{"formula": "Mg₂La₂Li₂Si₃Ge", "sg": "#5", "xc": "r2SCAN+SOC", "calculated bandgap energy [eV]": 0.0}
{"formula": "rhombohedral Se", "sg": "R-3", "xc": "GLLB-SC", "calculated bandgap energy [eV]": 2.6, "measured": "band gap 1.9 eV (rhombohedral (Se6 rings))"}